Relaxed structures from a DFT study of Mg on Ga's site at the P core of the Lomer edge dislocation in GaP (F-43m)

They can include metastable forms and reference structures, such as a clean host or a free molecule. Learned potentials proposed many of the starting structures, and made any amorphous part.

The defect in the dipole's cell (Ga279MgP280, charge -1), relaxed in r2SCAN:
560
Lattice="19.1433 -19.3605 -1.9294 19.1434 19.3605 1.9258 0 0 15.4207" pbc="T T T"
Ga 19.177 -17.295 -0.002
P 21.193 -15.915 -0.001
P 17.396 -15.834 0.01
Ga 19.662 -11.766 0
Ga 23.496 -11.805 -0.002
Ga 15.908 -11.672 -0.001
Ga 12.145 -11.508 -0.003
P 25.494 -10.46 -0.002
P 21.598 -10.384 -0.002
P 10.207 -10.253 -0.001
P 14.077 -10.26 -0.002
P 17.821 -10.336 -0.001
Ga 8.292 -6.413 -0.001
Ga 12.119 -6.413 -0.002
Ga 15.873 -6.309 -0.002
Ga 19.597 -6.22 -0.002
Ga 23.459 -6.205 -0.003
Ga 27.392 -6.126 -0.003
Ga 31.317 -6.13 -0.003
P 10.206 -5.159 -0.001
P 6.456 -5.022 -0.001
P 13.955 -5.023 -0.002
P 17.659 -4.84 -0.002
P 21.473 -4.827 -0.002
P 25.363 -4.771 -0.003
P 33.334 -4.774 -0.003
P 29.352 -4.663 -0.003
Ga 8.998 -1.19 0
Ga 11.419 -1.191 -0.002
Ga 5.33 -0.79 -0.001
Ga 15.09 -0.791 -0.002
Ga 1.485 -0.711 0
Ga 18.948 -0.714 -0.002
Ga 22.837 -0.666 -0.002
Ga 26.81 -0.564 -0.002
Mg 32.02 -0.608 -0.004
Ga 35.889 -0.636 -0.003
P 18.78 -18.645 1.922
Ga 21.399 -14.551 1.927
Ga 17.595 -14.492 1.935
P 23.409 -13.201 1.926
P 19.553 -13.127 1.931
P 15.833 -12.995 1.927
Ga 10.206 -8.963 1.926
Ga 14.068 -8.967 1.925
Ga 17.825 -8.996 1.926
Ga 21.603 -8.995 1.926
Ga 25.488 -9.027 1.925
P 8.271 -7.702 1.927
P 12.141 -7.703 1.926
P 15.948 -7.624 1.926
P 19.692 -7.59 1.926
P 23.535 -7.612 1.925
P 27.417 -7.571 1.925
Ga 10.206 -3.88 1.926
Ga 6.573 -3.714 1.927
Ga 13.838 -3.715 1.926
Ga 17.468 -3.482 1.925
Ga 21.292 -3.451 1.925
Ga 25.241 -3.367 1.923
P 8.45 -2.428 1.927
P 11.963 -2.429 1.926
P 4.914 -2.128 1.926
P 15.497 -2.128 1.926
P 19.287 -2.065 1.925
P 23.151 -2.033 1.924
P 35.532 -2.029 1.916
P 27.17 -1.932 1.925
Ga 7.861 1.831 1.927
Ga 12.555 1.831 1.926
Ga 3.89 2.015 1.928
Ga 16.53 2.011 1.926
Ga 20.39 2.059 1.925
Ga 24.176 2.12 1.923
Ga 34.574 2.156 1.919
Ga 27.688 2.599 1.933
Ga 30.988 2.563 1.883
P 10.209 2.981 1.927
P 5.994 3.33 1.927
P 14.425 3.327 1.926
P 18.374 3.439 1.926
P 22.192 3.494 1.926
P 25.744 3.788 1.932
P 32.938 3.765 1.923
P 29.352 4.131 1.934
Ga 8.27 7.413 1.927
Ga 12.146 7.412 1.926
Ga 16.064 7.552 1.926
Ga 19.901 7.588 1.926
Ga 23.646 7.694 1.926
Ga 27.411 7.855 1.925
P 10.208 8.876 1.927
P 14.066 8.898 1.926
P 17.964 8.969 1.926
P 21.734 9.027 1.926
P 25.478 9.102 1.925
Ga 19.954 13.144 1.926
Ga 23.68 13.054 1.925
Ga 16.093 13.156 1.926
P 18.078 14.535 1.926
P 21.894 14.521 1.926
Ga 33.431 -3.391 1.952
Ga 29.385 -3.252 1.955
P 31.5 -2.004 1.996
Ga 35.85 -0.668 3.842
Ga 26.795 -0.577 3.846
P 34.033 0.792 3.836
P 28.232 1.3 3.849
P 30.473 1.293 3.841
Ga 33.036 5.087 3.845
Ga 19.16 -17.302 3.851
P 17.359 -15.865 3.852
P 21.179 -15.92 3.852
Ga 19.66 -11.766 3.857
Ga 23.494 -11.806 3.853
Ga 15.906 -11.671 3.853
Ga 12.146 -11.504 3.855
P 25.492 -10.461 3.853
P 21.597 -10.384 3.855
P 10.206 -10.251 3.855
P 14.078 -10.257 3.855
P 17.82 -10.336 3.854
Ga 8.292 -6.412 3.854
Ga 12.119 -6.413 3.853
Ga 15.873 -6.308 3.853
Ga 19.595 -6.22 3.853
Ga 23.456 -6.206 3.852
Ga 27.378 -6.143 3.861
Ga 31.32 -6.141 3.859
P 10.206 -5.159 3.854
P 6.457 -5.022 3.854
P 13.955 -5.023 3.854
P 17.659 -4.839 3.853
P 21.472 -4.827 3.852
P 25.36 -4.773 3.851
P 33.352 -4.802 3.868
P 29.337 -4.693 3.869
Ga 8.994 -1.189 3.855
Ga 11.416 -1.189 3.853
Ga 5.318 -0.79 3.854
Ga 15.091 -0.791 3.853
Ga 1.458 -0.713 3.852
Ga 18.949 -0.715 3.853
Ga 22.838 -0.669 3.851
Ga 31.885 -0.614 3.852
P 7.423 0.514 3.854
P 12.989 0.513 3.853
P 3.515 0.666 3.854
P 16.896 0.664 3.853
P 20.773 0.713 3.852
P 24.661 0.786 3.851
Ga 10.208 4.448 3.854
Ga 6.153 4.713 3.855
Ga 14.264 4.711 3.854
Ga 18.162 4.806 3.853
Ga 21.975 4.853 3.853
Ga 25.653 5.102 3.858
Ga 29.349 5.374 3.856
P 8.249 5.966 3.855
P 12.168 5.965 3.854
P 16.152 6.155 3.853
P 20.014 6.22 3.853
P 23.716 6.373 3.856
P 27.415 6.579 3.857
P 31.284 6.577 3.855
Ga 10.208 10.322 3.855
Ga 14.072 10.331 3.855
Ga 17.956 10.361 3.853
Ga 21.729 10.367 3.853
Ga 25.486 10.395 3.853
P 16.025 11.743 3.853
P 23.607 11.738 3.853
P 12.139 11.787 3.855
P 19.863 11.771 3.853
Ga 18.248 15.917 3.851
Ga 22.083 15.88 3.853
P 20.265 17.297 3.851
P 18.778 -18.647 5.781
Ga 21.391 -14.555 5.78
Ga 17.578 -14.51 5.78
P 23.403 -13.205 5.779
P 19.54 -13.138 5.78
P 15.833 -12.994 5.781
Ga 10.206 -8.96 5.782
Ga 14.069 -8.964 5.781
Ga 17.824 -8.996 5.781
Ga 21.602 -8.994 5.78
Ga 25.484 -9.033 5.782
P 8.271 -7.701 5.782
P 12.141 -7.701 5.782
P 15.948 -7.622 5.781
P 19.691 -7.589 5.781
P 23.534 -7.612 5.78
P 27.413 -7.58 5.784
Ga 10.205 -3.88 5.782
Ga 6.573 -3.713 5.782
Ga 13.837 -3.715 5.781
Ga 17.467 -3.482 5.781
Ga 21.291 -3.452 5.78
Ga 25.233 -3.374 5.778
Ga 33.47 -3.382 5.78
Ga 29.358 -3.24 5.781
P 8.449 -2.428 5.782
P 11.962 -2.428 5.781
P 4.913 -2.128 5.782
P 15.497 -2.128 5.781
P 19.287 -2.065 5.78
P 23.15 -2.033 5.78
P 35.547 -2.033 5.776
P 27.16 -1.93 5.778
P 31.544 -1.936 5.797
Ga 7.855 1.83 5.782
Ga 12.555 1.83 5.781
Ga 3.879 2.012 5.782
Ga 16.531 2.011 5.78
Ga 20.393 2.058 5.78
Ga 24.18 2.117 5.779
Ga 34.518 2.111 5.768
Ga 27.703 2.575 5.777
Ga 31 2.567 5.769
P 10.207 2.98 5.781
P 5.986 3.328 5.782
P 14.426 3.326 5.781
P 18.376 3.438 5.781
P 22.196 3.492 5.78
P 25.759 3.774 5.781
P 32.941 3.771 5.778
P 29.353 4.122 5.78
Ga 8.269 7.411 5.782
Ga 12.146 7.41 5.782
Ga 16.065 7.551 5.781
Ga 19.901 7.587 5.781
Ga 23.646 7.696 5.783
Ga 27.41 7.859 5.783
P 10.207 8.874 5.782
P 14.066 8.896 5.781
P 17.964 8.968 5.781
P 21.734 9.027 5.782
P 25.477 9.104 5.782
Ga 16.109 13.137 5.789
Ga 19.958 13.142 5.78
Ga 23.681 13.054 5.78
P 18.082 14.533 5.779
P 21.895 14.521 5.781
Ga 19.16 -17.302 7.711
P 17.359 -15.865 7.709
P 21.179 -15.92 7.708
Ga 19.66 -11.767 7.704
Ga 23.491 -11.809 7.706
Ga 15.906 -11.671 7.709
Ga 12.146 -11.504 7.708
P 25.489 -10.467 7.707
P 21.596 -10.385 7.706
P 10.207 -10.251 7.708
P 14.077 -10.257 7.708
P 17.819 -10.336 7.708
Ga 8.292 -6.412 7.71
Ga 12.119 -6.412 7.71
Ga 15.873 -6.308 7.709
Ga 19.595 -6.22 7.708
Ga 23.456 -6.208 7.708
Ga 27.38 -6.138 7.708
Ga 31.322 -6.139 7.707
P 10.206 -5.158 7.71
P 6.456 -5.021 7.71
P 13.955 -5.022 7.709
P 17.659 -4.839 7.708
P 21.472 -4.827 7.708
P 25.36 -4.773 7.708
P 33.344 -4.782 7.707
P 29.349 -4.672 7.707
Ga 8.994 -1.189 7.711
Ga 11.416 -1.189 7.708
Ga 5.317 -0.79 7.71
Ga 15.091 -0.791 7.709
Ga 1.458 -0.714 7.71
Ga 18.95 -0.715 7.708
Ga 22.838 -0.671 7.708
Ga 35.857 -0.673 7.707
Ga 26.793 -0.58 7.708
Ga 31.913 -0.583 7.707
P 7.421 0.513 7.71
P 12.989 0.514 7.709
P 3.513 0.666 7.71
P 16.897 0.664 7.708
P 20.774 0.712 7.708
P 24.663 0.785 7.708
P 34.037 0.787 7.706
P 28.232 1.297 7.707
P 30.473 1.296 7.707
Ga 10.207 4.446 7.709
Ga 6.148 4.711 7.709
Ga 14.264 4.709 7.709
Ga 18.164 4.804 7.708
Ga 21.978 4.851 7.708
Ga 25.66 5.094 7.708
Ga 33.04 5.088 7.707
Ga 29.352 5.365 7.707
P 8.246 5.963 7.709
P 12.167 5.962 7.708
P 16.153 6.153 7.708
P 20.017 6.218 7.707
P 23.722 6.368 7.708
P 27.419 6.574 7.708
P 31.284 6.574 7.707
Ga 10.206 10.315 7.712
Ga 14.074 10.325 7.711
Ga 17.961 10.354 7.711
Ga 21.73 10.368 7.708
Ga 25.486 10.398 7.708
P 16.03 11.732 7.714
P 23.607 11.739 7.708
P 12.14 11.779 7.713
P 19.863 11.771 7.708
Ga 18.261 15.909 7.707
Ga 22.084 15.88 7.708
P 20.265 17.297 7.707
P 18.779 -18.645 9.64
Ga 21.398 -14.551 9.634
Ga 17.595 -14.492 9.626
P 23.408 -13.203 9.635
P 19.552 -13.128 9.63
P 15.833 -12.995 9.635
Ga 10.206 -8.963 9.637
Ga 14.068 -8.967 9.637
Ga 17.824 -8.997 9.636
Ga 21.602 -8.996 9.634
Ga 25.483 -9.034 9.632
P 8.271 -7.703 9.637
P 12.141 -7.703 9.637
P 15.948 -7.624 9.636
P 19.691 -7.59 9.635
P 23.533 -7.614 9.635
P 27.413 -7.581 9.63
Ga 10.205 -3.879 9.637
Ga 6.572 -3.713 9.638
Ga 13.837 -3.714 9.637
Ga 17.468 -3.482 9.636
Ga 21.291 -3.452 9.636
Ga 25.233 -3.374 9.637
Ga 33.47 -3.382 9.635
Ga 29.358 -3.24 9.634
P 8.449 -2.428 9.638
P 11.962 -2.428 9.636
P 4.913 -2.128 9.638
P 15.497 -2.128 9.636
P 19.287 -2.065 9.636
P 23.15 -2.033 9.636
P 35.547 -2.033 9.638
P 27.16 -1.93 9.637
P 31.544 -1.936 9.616
Ga 7.855 1.83 9.637
Ga 12.555 1.83 9.636
Ga 3.879 2.012 9.638
Ga 16.532 2.01 9.636
Ga 20.393 2.058 9.636
Ga 24.18 2.117 9.637
Ga 34.518 2.111 9.645
Ga 27.703 2.575 9.637
Ga 31 2.569 9.644
P 10.207 2.979 9.637
P 5.986 3.328 9.637
P 14.426 3.326 9.636
P 18.376 3.438 9.636
P 22.196 3.492 9.636
P 25.759 3.774 9.635
P 32.941 3.771 9.636
P 29.352 4.122 9.635
Ga 8.267 7.407 9.636
Ga 12.146 7.406 9.636
Ga 16.067 7.548 9.636
Ga 19.905 7.584 9.636
Ga 23.647 7.695 9.633
Ga 27.411 7.858 9.633
P 10.206 8.869 9.636
P 14.067 8.891 9.636
P 17.968 8.962 9.636
P 21.735 9.027 9.634
P 25.478 9.104 9.634
Ga 16.105 13.144 9.637
Ga 19.958 13.14 9.636
Ga 23.681 13.054 9.636
P 18.082 14.533 9.636
P 21.895 14.522 9.636
P 33.352 -4.802 11.547
P 29.336 -4.693 11.546
Ga 19.177 -17.295 11.564
P 21.193 -15.915 11.562
P 17.395 -15.835 11.551
Ga 19.662 -11.766 11.562
Ga 23.495 -11.806 11.562
Ga 15.908 -11.672 11.564
Ga 12.146 -11.508 11.566
P 25.493 -10.461 11.563
P 21.598 -10.384 11.562
P 10.207 -10.253 11.564
P 14.077 -10.26 11.564
P 17.821 -10.336 11.563
Ga 8.292 -6.413 11.565
Ga 12.119 -6.413 11.564
Ga 15.873 -6.309 11.564
Ga 19.596 -6.221 11.563
Ga 23.456 -6.207 11.563
Ga 27.378 -6.143 11.554
Ga 31.32 -6.141 11.556
P 10.206 -5.159 11.564
P 6.457 -5.023 11.565
P 13.955 -5.023 11.564
P 17.659 -4.84 11.564
P 21.472 -4.828 11.563
P 25.36 -4.774 11.564
Ga 8.994 -1.189 11.566
Ga 11.416 -1.189 11.564
Ga 5.318 -0.79 11.566
Ga 15.091 -0.791 11.564
Ga 1.458 -0.712 11.568
Ga 18.95 -0.714 11.564
Ga 22.838 -0.669 11.565
Ga 35.849 -0.668 11.572
Ga 26.795 -0.577 11.571
Ga 31.885 -0.614 11.56
P 7.423 0.514 11.565
P 12.989 0.513 11.564
P 3.515 0.666 11.566
P 16.896 0.665 11.564
P 20.773 0.713 11.564
P 24.661 0.786 11.565
P 34.032 0.793 11.576
P 28.232 1.301 11.566
P 30.473 1.294 11.572
Ga 10.208 4.446 11.564
Ga 6.152 4.712 11.564
Ga 14.264 4.71 11.564
Ga 18.163 4.805 11.564
Ga 21.976 4.852 11.564
Ga 25.654 5.102 11.558
Ga 33.037 5.087 11.569
Ga 29.35 5.373 11.56
P 8.248 5.964 11.564
P 12.168 5.962 11.565
P 16.153 6.153 11.564
P 20.016 6.218 11.564
P 23.716 6.373 11.56
P 27.415 6.578 11.56
P 31.284 6.577 11.56
Ga 10.206 10.315 11.562
Ga 14.074 10.325 11.562
Ga 17.961 10.353 11.561
Ga 21.731 10.366 11.563
Ga 25.487 10.395 11.563
P 16.031 11.732 11.559
P 23.608 11.737 11.563
P 12.14 11.779 11.561
P 19.864 11.77 11.564
Ga 18.261 15.909 11.566
Ga 22.084 15.88 11.564
P 20.265 17.297 11.565
P 31.501 -2.004 13.416
P 18.821 -18.641 13.491
Ga 17.595 -14.493 13.491
Ga 21.401 -14.55 13.491
P 23.41 -13.2 13.491
P 19.554 -13.128 13.491
P 15.835 -12.994 13.491
Ga 10.206 -8.963 13.492
Ga 14.069 -8.968 13.491
Ga 17.825 -8.997 13.491
Ga 21.603 -8.995 13.491
Ga 25.488 -9.028 13.491
P 8.271 -7.703 13.492
P 12.141 -7.704 13.492
P 15.948 -7.625 13.491
P 19.692 -7.59 13.491
P 23.535 -7.612 13.491
P 27.418 -7.571 13.49
Ga 10.206 -3.88 13.492
Ga 6.573 -3.714 13.492
Ga 13.838 -3.715 13.492
Ga 17.468 -3.482 13.491
Ga 21.292 -3.451 13.491
Ga 25.241 -3.367 13.492
Ga 33.431 -3.391 13.463
Ga 29.386 -3.252 13.459
P 8.449 -2.428 13.493
P 11.963 -2.429 13.491
P 4.914 -2.128 13.494
P 15.497 -2.129 13.492
P 19.287 -2.065 13.491
P 23.15 -2.033 13.492
P 35.532 -2.029 13.499
P 27.17 -1.932 13.491
Ga 7.861 1.831 13.492
Ga 12.555 1.83 13.492
Ga 3.889 2.015 13.492
Ga 16.53 2.011 13.492
Ga 20.39 2.059 13.492
Ga 24.176 2.12 13.493
Ga 34.573 2.155 13.494
Ga 27.689 2.598 13.483
Ga 30.988 2.561 13.53
P 10.209 2.981 13.492
P 5.994 3.33 13.492
P 14.425 3.326 13.492
P 18.374 3.439 13.492
P 22.192 3.493 13.492
P 25.745 3.787 13.484
P 32.938 3.764 13.491
P 29.353 4.13 13.481
Ga 8.27 7.411 13.492
Ga 12.147 7.41 13.491
Ga 16.065 7.551 13.492
Ga 19.901 7.587 13.491
Ga 23.647 7.694 13.49
Ga 27.411 7.855 13.49
P 10.208 8.874 13.492
P 14.066 8.896 13.492
P 17.964 8.968 13.492
P 21.734 9.027 13.491
P 25.479 9.102 13.49
Ga 16.109 13.137 13.484
Ga 19.958 13.142 13.492
Ga 23.682 13.053 13.491
P 18.082 14.532 13.493
P 21.896 14.521 13.491
P 7.431 0.515 15.42
P 12.989 0.513 15.419
P 3.533 0.669 15.421
P 16.895 0.665 15.419
P 20.771 0.713 15.419
P 24.659 0.787 15.419
P 34.153 0.885 15.417
P 28.193 1.345 15.419
P 30.405 1.276 15.417
Ga 10.209 4.448 15.42
Ga 6.154 4.714 15.42
Ga 14.264 4.711 15.419
Ga 18.162 4.806 15.419
Ga 21.975 4.853 15.419
Ga 25.656 5.099 15.418
Ga 33.042 5.084 15.417
Ga 29.349 5.363 15.418
P 8.25 5.966 15.42
P 12.168 5.965 15.42
P 16.152 6.155 15.42
P 20.014 6.22 15.419
P 23.717 6.371 15.418
P 27.418 6.574 15.418
P 31.284 6.57 15.418
Ga 10.208 10.322 15.418
Ga 14.072 10.332 15.419
Ga 17.956 10.36 15.42
Ga 21.729 10.367 15.419
Ga 25.486 10.395 15.418
P 16.025 11.743 15.42
P 23.607 11.737 15.418
P 12.139 11.787 15.419
P 19.863 11.771 15.419
Ga 18.249 15.917 15.421
Ga 22.083 15.88 15.418
P 20.265 17.297 15.421
